Calculated properties

Crystal; Symmetry; Method; Average volume per atom [Å³ per atom]
In3AlAs4; Cm; PET-OMAD-S (machine-learned potential); 27